| compound | space group | system | experiment | functional | remark | result |
|---|---|---|---|---|---|---|
| Sr2BiSbO6 | R-3 | on the lattice of Ca2BiSbO6 | - | DFT-PBEsol | - | photon energy at which the absorption coefficient reaches 10 μm⁻¹ 2.990 eV; 589 nm reflectivity 17.81 %; index of refraction at 589 nm 2.460; extinction coefficient k at 589 nm 0.000; index of refraction at 193 nm 2.219; extinction coefficient k at 193 nm 1.061 |
| SnCoTe | #14 | - | - | DFT-HSE06 | - | photon energy at which the absorption coefficient reaches 10 μm⁻¹ 1.032 eV; 589 nm reflectivity 51.10 %; index of refraction at 589 nm 4.753; extinction coefficient k at 589 nm 2.405; index of refraction at 193 nm 1.125; extinction coefficient k at 193 nm 2.496 |
| Ag2MgF8 | #97 | - | - | DFT-PBEsol | - | photon energy at which the absorption coefficient reaches 10 μm⁻¹ 2.137 eV; index of refraction at 589 nm 2.150; index of refraction at 193 nm 1.100; extinction coefficient k at 193 nm 0.039 |
| ZnSnMg2O4 | #10 | at p = 16 GPa | - | DFT-PBEsol | - | photon energy at which the absorption coefficient reaches 10 μm⁻¹ 1.341 eV; 589 nm reflectivity 22.17 %; index of refraction at 589 nm 2.333; extinction coefficient k at 589 nm 0.939; index of refraction at 193 nm 2.061; extinction coefficient k at 193 nm 1.070 |
| CsCl-type SrTe | #221 | at p = 2 GPa | SrTe (Fm-3m) at ambient pressure: refractive index 2.41 (at 589 nm) | DFT-PBEsol | - | photon energy at which the absorption coefficient reaches 10 μm⁻¹ 1.666 eV; 589 nm reflectivity 30.23 %; index of refraction at 589 nm 3.256; extinction coefficient k at 589 nm 0.744; index of refraction at 193 nm 1.565; extinction coefficient k at 193 nm 2.358 |
| Al2In3P3Sb2 | #44 | - | - | WC | - | photon energy at which the absorption coefficient reaches 10 μm⁻¹ 1.861 eV; 589 nm reflectivity 40.15 %; index of refraction at 589 nm 4.303; extinction coefficient k at 589 nm 0.798; index of refraction at 193 nm 0.981; extinction coefficient k at 193 nm 2.299 |
| CdNaF3 | #221 | - | - | DD-r2SCANH | - | photon energy at which the absorption coefficient reaches 10 μm⁻¹ 9.902 eV; 589 nm reflectivity 1.776 %; index of refraction at 589 nm 1.308; extinction coefficient k at 589 nm 0.000; index of refraction at 193 nm 1.359; extinction coefficient k at 193 nm 0.000 |
| tetragonal perovskite SnSrO3 | - | -3.6% strain applied along the [110] axis | - | DFT-HSE06 | doubtful: the k-mesh, or the interpolation on it, may be too coarse | photon energy at which the absorption coefficient reaches 10 μm⁻¹ 5.358 eV |
| Al3AsS3 | #8 | - | - | DFT-HSE06 | - | photon energy at which the absorption coefficient reaches 10 μm⁻¹ 4.351 eV; 589 nm reflectivity 16.66 %; index of refraction at 589 nm 2.379; extinction coefficient k at 589 nm 0.000; index of refraction at 193 nm 3.018; extinction coefficient k at 193 nm 1.846 |
| AgLiCs2Br2Cl2 | #25 | - | - | DFT-HSE06 | - | photon energy at which the absorption coefficient reaches 10 μm⁻¹ 5.555 eV; 589 nm reflectivity 8.033 %; index of refraction at 589 nm 1.791; extinction coefficient k at 589 nm 0.000; index of refraction at 193 nm 2.087; extinction coefficient k at 193 nm 0.188 |
| GeAsS3 | #12 | - | GeAsS3 (amorphous): refractive index 2.28 (at 632.8 nm, after light exposure, film under 100 nm thick, ellipsometry) | r2SCAN+rVV10 | - | photon energy at which the absorption coefficient reaches 10 μm⁻¹ 2.221 eV; 589 nm reflectivity 36.76 %; index of refraction at 589 nm 4.073; index of refraction at 193 nm 1.542; extinction coefficient k at 193 nm 1.683 |
| Ga3Al5PAs7 | Pm | on the lattice of In3Al5PAs7 | - | DFT-PBEsol | - | photon energy at which the absorption coefficient reaches 10 μm⁻¹ 1.927 eV; 589 nm reflectivity 39.71 %; index of refraction at 589 nm 4.277; extinction coefficient k at 589 nm 0.728; index of refraction at 193 nm 0.983; extinction coefficient k at 193 nm 2.452 |